Ag4NiZn3 in P4/mmm / r2SCAN+rVV10 / volume per atom 14.8 Å3/atom
SiSn in P63mc / GFN1-xTB (tight binding) / volume per atom 27.5 Å3/atom
α-zinc pyrovanadate in C2/c, -1.5% uniaxial strain along [001], other dimensions held / r2SCAN / lowest zone-center optical phonon frequency (negative if imaginary) 69.12 cm^-1 / average electronic part of the relative permittivity 4.186 / static refractive index n(0) averaged over directions 2.046
AlSiCN in P3m1, -0.8% uniaxial strain along [11-20] / DD-r2SCANH / calculated direct band gap 5.928 eV
YRhTe in F-43m, -1.6% biaxial strain in the (111) plane / r2SCAN / volume per atom 22.5 Å3/atom
NaAlSnSe4 in I-4 / r2SCAN / low-frequency dielectric constant 7.9
Rh3Ge2 in P-3m1 / PBEsol / N(E) within ~0.2 eV of EF 0.275 states/eV per atom / GH 73.76 GPa / polycrystalline Young's modulus (Hill) 197.2 GPa / C11 313.6 GPa / C12 154.9 GPa / C13 159.9 GPa
AgBiOSe in P4/nmm / LDA / C33 107.2 GPa / C44 37.20 GPa / Poisson's ratio νH in the Hill approximation 0.309 / longitudinal sound speed in the polycrystalline material 3.876 km s⁻¹ / transverse acoustic velocity vT in polycrystalline form 2.038 km s⁻¹ / Debye temperature from elastic wave velocities 257.4 K
TaCu3 in Pm-3m / SevenNet-l3i5 (machine-learned potential) / GH 43.36 GPa / polycrystalline Young's modulus (Hill) 118.9 GPa / C11 192.3 GPa / C12 135.1 GPa / C44 57.30 GPa / Poisson's ratio νH in the Hill approximation 0.371
InAl3PSb3 in R3m / r2SCAN / lowest zone-center optical phonon frequency (negative if imaginary) 60.69 cm^-1
ScHfV2P2 in I4mm / r2SCAN+SOC / N(E) within ~0.2 eV of EF 0.375 states/eV per atom
Ga2PAs in P3m1, +2.25% shear strain between [11-20] and [1-100] / MACE-MPA-0+D3(BJ) (machine-learned potential) / strain-induced change in total energy 1.230 meV/atom / shear stress 0.807 GPa
SrB2PtO6 in R-3 / HSE06 / calculated band gap 4.05 eV
Ag2SiS3 in Cc, -2% uniaxial strain along [010] / r2SCAN / low-frequency dielectric constant 9.1
MgCd2SSe2 in P3m1 / TPSS / electron effective mass m* 0.21 m₀
MgGeN2 in R-3m, +0.5% uniaxial strain along [11-20] / PBEsol+D3 / strain-induced change in total energy 0.290 meV/atom / σ_uniaxial (tensile > 0) 1.941 GPa
LaCoSi3 in I4mm / PBEsol / N(E) within ~0.2 eV of EF 0.382 states/eV per atom / unscreened plasma energy averaged over polarisation directions 3.763 eV / ωp (basal plane) 3.989 eV / ωp ∥ c 3.265 eV / ρ0λ averaged over transport directions 17.42 10⁻¹⁶ Ω m² / basal-plane ρλ 16.18 10⁻¹⁶ Ω m²
K2NaLiCu4Se4 in C2/m / HISS / calculated band gap 1.82 eV
Fe5Pt in Cmmm / PBEsol / volume per atom 12.1 Å3/atom
InGaAlAs3 in C2221 / GW (G0W0 from r2SCAN) / calculated band gap 1.52 eV
Mg2CdS3 in Cc / HSE06 / average distance between Cd and its 4 nearest neighbours 2.546 Å / average distance between Mg and its 4 nearest neighbours 2.452 Å
Pd5Sn in C2, on the lattice of Ag5Sn / r2SCAN / N(E) within ~0.2 eV of EF 0.713 states/eV per atom
NiCu3In2 in P-3m1, -1.2% biaxial strain in the (10-10) plane / HSE06 / calculated band gap 0.00 eV
GaAlAs2 in Pmn21 / PET-OMat-S (machine-learned potential) / formation enthalpy -0.40 eV/atom